## zinc-blende Si0.5Ge0.5
WC results
energy per atom referenced to the R-3m structure: 3.29 meV/atom

## Ga4S2SeTe (space group P3m1)
LDA results
mean atomic volume: 23.1 A^3/atom

## 2H-SnS2 (space group P-3m1)
LDA (VWN) results
computed direct gap E_g,dir: 1.422 eV
measured: smallest direct gap 2.88 eV (CdI2 type (C6), direct transition, optical absorption)

## Cu2Te (space group Fm-3m), P = 9 GPa
PW91+SOC results
density of states within about 0.2 eV of the Fermi energy: 0.045 states/eV per atom